According to r2SCAN, the (011) surface of Hf3Ni4As4 [Immm] (no spin) has a surface energy of 1.14 J/m².